With transition-state theory with Eckart tunneling on PBE0-D3(BJ)//ωB97X-D3(BJ), we obtain for the gas-phase abstraction pathway from SiH₂(CH₃)₂ + OH to SiH(CH₃)₂ + H₂O (remark: overstated, as the saddle lies below the reactants) a log10 k_HPL at 100 °C (k in cm³/molecule/s) of -10.7, a log10 k_HPL at 200 °C (k in cm³/molecule/s) of -10.8, a log10 k_HPL at 300 °C (k in cm³/molecule/s) of -10.9 and a log10 k_HPL at 400 °C (k in cm³/molecule/s) of -10.9. Calculations on the formation of MoO₂(SiBrF₂)Br from MoO₂Br₂ and SiF₂ via gas-phase insertion with transition-state theory with Eckart tunneling on PBE0-D3(BJ)//ωB97X-D3(BJ) (remark: the same calculation in ωB97M-V missed its lab check on rates; a lower saddle may exist; part of the path wasn't followed, so the barrier may be higher; may be far slower at low pressure) yield a log10 k_HPL at 100 °C (k in cm³/molecule/s) of -14.3, a log10 k_HPL at 200 °C (k in cm³/molecule/s) of -14.3, a log10 k_HPL at 300 °C (k in cm³/molecule/s) of -14.3 and a log10 k_HPL at 400 °C (k in cm³/molecule/s) of -14.3. Calculations on the gas-phase reaction RuO4 + SiH(OSiH3)3 → RuO2(OSi(OSiH3)3)(OH) (second reactant: a molecular model of a hydride; surface modeled: silica) with transition-state theory with Eckart tunneling on PBE0-D3(BJ)//ωB97X-D3(BJ) (remark: not checked against measurements) yield a log10 k_HPL at 100 °C (k in cm³/molecule/s) of -17.5, a log10 k_HPL at 200 °C (k in cm³/molecule/s) of -16.8, a log10 k_HPL at 300 °C (k in cm³/molecule/s) of -16.3 and a log10 k_HPL at 400 °C (k in cm³/molecule/s) of -15.9. Calculations on the gas-phase abstraction HfF4 + H → HfF3 + HF with transition-state theory with Eckart tunneling on r²SCAN-D4//ωB97X-D3(BJ) (remark: not checked against measurements; strong spin-orbit coupling is left out) yield a log10 k_HPL at 100 °C (k in cm³/molecule/s) of -21.3, a log10 k_HPL at 200 °C (k in cm³/molecule/s) of -18.8, a log10 k_HPL at 300 °C (k in cm³/molecule/s) of -17.3 and a log10 k_HPL at 400 °C (k in cm³/molecule/s) of -16.1. With transition-state theory with Eckart tunneling on ωB97M-V//ωB97X-D3(BJ), we obtain for the formation of Zn(SiF₂CH₃)(CH₃) from Zn(CH₃)₂ and SiF₂ via gas-phase insertion (remark: this method missed its lab check on rates; may be far slower at low pressure) a log10 k_HPL at 100 °C (k in cm³/molecule/s) of -15.7, a log10 k_HPL at 200 °C (k in cm³/molecule/s) of -15.3, a log10 k_HPL at 300 °C (k in cm³/molecule/s) of -15.1 and a log10 k_HPL at 400 °C (k in cm³/molecule/s) of -14.8. Calculations on the gas-phase reaction Mo(cyclo[CH2CHCHCHCHCHCH])(CO)2 + SiH3NHSiH3 → MoH(cyclo[CH2CHCHCHCHCHCH])(N(SiH3)2)(CO)2 (second reactant: a molecular model of an imide bridge; surface modeled: silicon nitride) with transition-state theory with Eckart tunneling on PW6B95-D3(BJ)//ωB97X-D3(BJ) (remark: not checked against measurements) yield a log10 k_HPL at 100 °C (k in cm³/molecule/s) of -16.5, a log10 k_HPL at 200 °C (k in cm³/molecule/s) of -16.4, a log10 k_HPL at 300 °C (k in cm³/molecule/s) of -16.3 and a log10 k_HPL at 400 °C (k in cm³/molecule/s) of -16.2. Calculations on the vapor-phase ligand metathesis of GeCl₄ with BH₃ giving GeHCl₃ and BH₂Cl with transition-state theory with Eckart tunneling on r²SCAN-D4//ωB97X-D3(BJ) (remark: not checked against measurements) yield a log10 k_HPL at 100 °C (k in cm³/molecule/s) of -17.3, a log10 k_HPL at 200 °C (k in cm³/molecule/s) of -16.4, a log10 k_HPL at 300 °C (k in cm³/molecule/s) of -15.7 and a log10 k_HPL at 400 °C (k in cm³/molecule/s) of -15.2. Calculations on the gas-phase abstraction WH2Cp2 + CH3 → WHCp2 + CH4 with transition-state theory with Eckart tunneling on r²SCAN-D4//ωB97X-D3(BJ) (remark: not checked against measurements; strong spin-orbit coupling is left out) yield a log10 k_HPL at 100 °C (k in cm³/molecule/s) of -12.9, a log10 k_HPL at 200 °C (k in cm³/molecule/s) of -12.7, a log10 k_HPL at 300 °C (k in cm³/molecule/s) of -12.6 and a log10 k_HPL at 400 °C (k in cm³/molecule/s) of -12.5. With transition-state theory with Eckart tunneling on PBE0-D3(BJ)//ωB97X-D3(BJ), we obtain for the gas-phase silylation MoO2Cl2 + SiHCl3 → MoO2(SiCl3)Cl + HCl (remark: not checked against measurements) a log10 k_HPL at 100 °C (k in cm³/molecule/s) of -36.6, a log10 k_HPL at 200 °C (k in cm³/molecule/s) of -31.9, a log10 k_HPL at 300 °C (k in cm³/molecule/s) of -28.8 and a log10 k_HPL at 400 °C (k in cm³/molecule/s) of -26.6. With transition-state theory with Eckart tunneling on CCSD(T)//ωB97X-D3(BJ), we obtain for the gas-phase reaction SiCl(CH3)3 + cyclo[NHSiH2NHSiH2] → Si(CH3)3(NHSiH2NHSiH2Cl) (second reactant: a molecular model of a silazane ring of two Si; surface modeled: silicon nitride) (remark: not checked against measurements; a structure keeps a stray imaginary mode) a log10 k_HPL at 100 °C (k in cm³/molecule/s) of -29.3, a log10 k_HPL at 200 °C (k in cm³/molecule/s) of -26.4, a log10 k_HPL at 300 °C (k in cm³/molecule/s) of -24.5 and a log10 k_HPL at 400 °C (k in cm³/molecule/s) of -23.1. With transition-state theory with Eckart tunneling on ωB97M-V//ωB97X-D3(BJ), we obtain for the vapor-phase ligand metathesis of TaI₅ with AlH₃ giving TaHI₄ and AlH₂I (remark: not checked against measurements; in ωB97M-V at 300 °C it's limited by collisions, so only an upper bound; overstated, as the saddle lies below the reactants) a log10 k_HPL at 100 °C (k in cm³/molecule/s) of -9.4, a log10 k_HPL at 200 °C (k in cm³/molecule/s) of -9.3, a log10 k_HPL at 300 °C (k in cm³/molecule/s) of -9.3 and a log10 k_HPL at 400 °C (k in cm³/molecule/s) of -9.3. With transition-state theory with Eckart tunneling on r²SCAN-D4//ωB97X-D3(BJ), we obtain for the gas-phase reaction Hf(CH3)2Cp2 + Si(OH)(NH2)3 → Hf(OSi(NH2)3)(CH3)2Cp + CpH (second reactant: a molecular model of a silanol on nitride; surface modeled: silicon nitride) (remark: not checked against measurements; part of the path wasn't followed, so the barrier may be higher) a log10 k_HPL at 100 °C (k in cm³/molecule/s) of -22.6, a log10 k_HPL at 200 °C (k in cm³/molecule/s) of -21.4, a log10 k_HPL at 300 °C (k in cm³/molecule/s) of -20.6 and a log10 k_HPL at 400 °C (k in cm³/molecule/s) of -20.0. With transition-state theory with Eckart tunneling on ωB97M-V//ωB97X-D3(BJ), we obtain for the gas-phase reaction Rh(CH₂CHCH₂)(CO)₂ + HCl → RhCl(CO)₂ + CH₃CHCH₂ (remark: this method missed its lab check on rates; a lower saddle may exist) a log10 k_HPL at 100 °C (k in cm³/molecule/s) of -23.4, a log10 k_HPL at 200 °C (k in cm³/molecule/s) of -21.3, a log10 k_HPL at 300 °C (k in cm³/molecule/s) of -19.9 and a log10 k_HPL at 400 °C (k in cm³/molecule/s) of -18.9. Calculations on the gas-phase ligand exchange via proton transfer NbCl₅ + CH₃CH(CH₃)OH → Nb(CH₃CH(CH₃)O)Cl₄ + HCl with transition-state theory with Eckart tunneling on PBE0-D3(BJ)//ωB97X-D3(BJ) (remark: the same calculation in ωB97M-V missed its lab check on rates; overstated, as the saddle lies below the reactants) yield a log10 k_HPL at 100 °C (k in cm³/molecule/s) of -13.7, a log10 k_HPL at 200 °C (k in cm³/molecule/s) of -14.0, a log10 k_HPL at 300 °C (k in cm³/molecule/s) of -14.2 and a log10 k_HPL at 400 °C (k in cm³/molecule/s) of -14.3. With transition-state theory with Eckart tunneling on PBE0-D3(BJ)//ωB97X-D3(BJ), we obtain for the gas-phase abstraction Ru(cymene)(tmm) + H → Ru(cyclo[C(C(CH3)2)CHCHC(CH3)CHCH])(tmm) + H2 (cymene: p-cymene, tmm: trimethylenemethane) (remark: not checked against measurements) a log10 k_HPL at 100 °C (k in cm³/molecule/s) of -11.2, a log10 k_HPL at 200 °C (k in cm³/molecule/s) of -11.1, a log10 k_HPL at 300 °C (k in cm³/molecule/s) of -11.0 and a log10 k_HPL at 400 °C (k in cm³/molecule/s) of -10.9. With transition-state theory with Eckart tunneling on PBE0-D3(BJ)//ωB97X-D3(BJ), we obtain for the vapor-phase oxidative addition (OA) step Mo(CO)₅ + HCl → MoHCl(CO)₅ (remark: the same calculation in ωB97M-V missed its lab check on rates; part of the path wasn't followed, so the barrier may be higher; overstated, as the saddle lies below the reactants; may be far slower at low pressure) a log10 k_HPL at 100 °C (k in cm³/molecule/s) of -12.3, a log10 k_HPL at 200 °C (k in cm³/molecule/s) of -12.3, a log10 k_HPL at 300 °C (k in cm³/molecule/s) of -12.4 and a log10 k_HPL at 400 °C (k in cm³/molecule/s) of -12.3. Calculations on the gas-phase oxidative addition Pt(CH3)2(CO)2 + HCl → PtH(CH3)2Cl(CO)2 with transition-state theory with Eckart tunneling on r²SCAN-D4//ωB97X-D3(BJ) (remark: the same calculation in ωB97M-V missed its lab check on rates; may be far slower at low pressure) yield a log10 k_HPL at 100 °C (k in cm³/molecule/s) of -33.3, a log10 k_HPL at 200 °C (k in cm³/molecule/s) of -29.1, a log10 k_HPL at 300 °C (k in cm³/molecule/s) of -26.3 and a log10 k_HPL at 400 °C (k in cm³/molecule/s) of -24.3. With transition-state theory with Eckart tunneling on PBE0-D3(BJ)//ωB97X-D3(BJ) (ωB97X-V for some structures), we obtain for the vapor-phase ligand metathesis of WCl₆ with BH₃ giving WHCl₅ and BH₂Cl (remark: not checked against measurements; one step's saddle wasn't found in DFT) a log10 k_HPL at 100 °C (k in cm³/molecule/s) of -14.1, a log10 k_HPL at 200 °C (k in cm³/molecule/s) of -13.7, a log10 k_HPL at 300 °C (k in cm³/molecule/s) of -13.3 and a log10 k_HPL at 400 °C (k in cm³/molecule/s) of -13.1. Calculations on the gas-phase silylation SiH3Cl + SiH4 → Si2H6 + HCl with transition-state theory with Eckart tunneling on PBE0-D3(BJ)//ωB97X-D3(BJ) (remark: not checked against measurements) yield a log10 k_HPL at 100 °C (k in cm³/molecule/s) of -42.7, a log10 k_HPL at 200 °C (k in cm³/molecule/s) of -36.2, a log10 k_HPL at 300 °C (k in cm³/molecule/s) of -32.0 and a log10 k_HPL at 400 °C (k in cm³/molecule/s) of -28.9. Calculations on the gas-phase oxidative addition Pt(CH3)2(cod) + NH3 → PtH(CH3)2(NH2)(cod) (cod: 1,5-cyclooctadiene) with transition-state theory with Eckart tunneling on r²SCAN-D4//ωB97X-D3(BJ) (remark: the same calculation in ωB97M-V missed its lab check on rates; may be far slower at low pressure) yield a log10 k_HPL at 100 °C (k in cm³/molecule/s) of -40.3, a log10 k_HPL at 200 °C (k in cm³/molecule/s) of -34.6, a log10 k_HPL at 300 °C (k in cm³/molecule/s) of -30.9 and a log10 k_HPL at 400 °C (k in cm³/molecule/s) of -28.2. With transition-state theory with Eckart tunneling on CCSD(T)//ωB97X-D3(BJ), we obtain for the gas-phase ligand exchange Si(CH3)4 + AlCl3 → SiCl(CH3)3 + Al(CH3)Cl2 (remark: not checked against measurements) a log10 k_HPL at 100 °C (k in cm³/molecule/s) of -31.4, a log10 k_HPL at 200 °C (k in cm³/molecule/s) of -27.8, a log10 k_HPL at 300 °C (k in cm³/molecule/s) of -25.5 and a log10 k_HPL at 400 °C (k in cm³/molecule/s) of -23.8. Calculations on the gas-phase addition of SiH₄ to MoOF₄ to form MoH(SiH₃O)F₄ with transition-state theory with Eckart tunneling on PBE0-D3(BJ)//ωB97X-D3(BJ) (remark: not checked against measurements; may be far slower at low pressure) yield a log10 k_HPL at 100 °C (k in cm³/molecule/s) of -31.4, a log10 k_HPL at 200 °C (k in cm³/molecule/s) of -27.5, a log10 k_HPL at 300 °C (k in cm³/molecule/s) of -24.9 and a log10 k_HPL at 400 °C (k in cm³/molecule/s) of -23.0. With transition-state theory with Eckart tunneling on ωB97M-V//ωB97X-D3(BJ), we obtain for the gas-phase ligand exchange SiH3N(CH3)2 + Al(CH3)2Cl → SiH2ClN(CH3)2 + AlH(CH3)2 (remark: not checked against measurements) a log10 k_HPL at 100 °C (k in cm³/molecule/s) of -22.3, a log10 k_HPL at 200 °C (k in cm³/molecule/s) of -21.0, a log10 k_HPL at 300 °C (k in cm³/molecule/s) of -20.0 and a log10 k_HPL at 400 °C (k in cm³/molecule/s) of -19.4. Calculations on the gas-phase protolysis NbI5 + N2H4 → Nb(NH2NH)I4 + HI with transition-state theory with Eckart tunneling on PBE0-D3(BJ)//ωB97X-D3(BJ) (remark: the same calculation in ωB97M-V missed its lab check on rates; overstated, as the saddle lies below the reactants) yield a log10 k_HPL at 100 °C (k in cm³/molecule/s) of -9.5, a log10 k_HPL at 200 °C (k in cm³/molecule/s) of -10.3, a log10 k_HPL at 300 °C (k in cm³/molecule/s) of -11.2 and a log10 k_HPL at 400 °C (k in cm³/molecule/s) of -11.9.